Calculated properties

Q: What does r2SCAN give for Au on Si's site next to Te on Si's site in diamond cubic Si [Fd-3m] (net spin 1 μB at charge 0 and 0 μB at charge -1) (remark: such barriers missed their lab check, and real ones can be far lower)?
A: The classical electron-capture energy barrier from the crossing of the configuration-coordinate curves, initial charge 0 is 0.01 eV.